DFT results

With PET-OMat-S (machine-learned potential), we obtain for cobalt incorporated on the ruthenium sublattice (Co<sub>Ru</sub>) in MoRu<sub>2</sub>Ni in No. 123 (on 1 of 16 sublattice sites) an energy of substitution of 0.06 eV.